Crystal  Space group  Theory  Remark  Bulk modulus [GPa]
tetragonal SrAg$_2$GeSi  I4mm, #107  PET-OMat-S (machine-learned potential)  -  63
monoclinic CdGaBiTe  Cm, #8  SevenNet-l3i5 (machine-learned potential)  -  35
tetragonal CrPdAg$_2$  P4/mmm, #123  SevenNet-l3i5 (machine-learned potential)  doubtful: it relaxed to a cell whose proportions differ from the given one's by over 8%  100
hexagonal HfZrAl  P6$_3$/mmc, #194  PET-OMAD-S (machine-learned potential)  -  106
Au4InSi  P-1  MACE-MPA-0 (machine-learned potential)  -  63
rhombohedral Ta$_3$NbC$_4$  R$\bar{3}$m, #166  MACE-MPA-0 (machine-learned potential)  -  370
tetragonal SrTiNiAs$_2$  I$\bar{4}$m2, #119  SevenNet-0 (machine-learned potential)  -  56
MgYCu2  Fm-3m  HSE06 hybrid DFT  -  67
SrPt4Ga2  P42/mnm  MACE-MPA-0 (machine-learned potential)  -  130
tetragonal MgLaZn$_2$In  I$\bar{4}$m2, #119  PET-MAD-S 1.6 (machine-learned potential)  -  63
monoclinic Pt$_8$AgAu  P2/m, #10  EAM (force field)  -  224
monoclinic Ba$_2$SbSnP  P2$_1$/m, #11  PET-OMat-S (machine-learned potential)  doubtful: it relaxed to a cell whose proportions differ from the given one's by over 8%  25
Be2Ge2PSb3  C2  MACE-MPA-0+D3(BJ) (machine-learned potential)  -  69
cubic Ca$_6$HfS$_8$  Fm$\bar{3}$m, #225  r2SCAN meta-GGA  -  55
tetragonal ScMnRuSi$_2$  I$\bar{4}$m2, #119  GGA-PBEsol  -  163
tetragonal AgCu$_4$Al$_2$  I4/mmm, #139  PET-OMat-S (machine-learned potential)  -  118